Computed values

[r²SCAN] cubic Ta₃V₃C (Fd-3m): heat of formation = -0.35 eV per atom